DFT results

Calculations on KRhTe2 [No. 164] with r2SCAN (remark: without LO-TO splitting) yield a top optical phonon of 197 cm-1.
With HSE06, we obtain for antiperovskite Ti3AlN a volume of 13.7 Å³/atom.
With AM05, we obtain for Mn2PtGe [P4/mmm] a density of states within about 0.2 eV of the Fermi level of 0.756 states/eV per atom, a mean Fermi velocity of 2.642 10⁵ m/s, a spin polarisation near the Fermi level of -3.69 % and a largest spin moment on one atom of 2.529 μB.
Calculations on Sr2SSe [P4/mmm] (-2.25% biaxial strain in the (110) plane) with HSE06 yield a calculated band gap of 3.15 eV.
Calculations on ordered Ga0.25Al0.75As [No. 215] ((001)-plane biaxial strain: +3%) with r2SCAN (remark: without LO-TO splitting) yield a top optical phonon of 372 cm-1.
Calculations on Zr5VAu2 [No. 115] with SCAN+rVV10 (remark: not the ground state) yield a density of states within about 0.4 eV of the Fermi level of 0.748 states/eV per atom, a spin polarisation near the Fermi level of -7.61 % and a largest spin moment on one atom of 2.148 μB.
With bond-order (force field), we obtain for wurtzite gallium(III) arsenide (+6.75% [0001]/[11-20] shear strain) a lowest optical phonon at the zone centre (negative if imaginary) of 91.77 cm⁻¹.
Calculations on HfRuTiSi2 [I-4m2] with PBEsol (remark: without LO-TO splitting) yield a top optical phonon of 538 cm-1.
Calculations on MgScCo4 [No. 216] with r2SCAN yield a volume of 13.5 Å³/atom.
With r2SCAN, we obtain for Mg3AgCu2 [No. 164] a density of 5.270 g/cm³, a mean distance to the nearest neighbour of 2.728 Å, a lattice constant a of 4.501 Å, a lattice constant c of 5.530 Å and a mean distance from the Ag site to its 8 nearest neighbours of 2.776 Å.
Calculations on Na3Ca3P2Sb [No. 189] with r2SCAN (remark: doubtful) yield a static permittivity of 23.2.
Calculations on CsPb2F5 [No. 139] with WC (remark: without LO-TO splitting) yield a top optical phonon of 324 cm-1.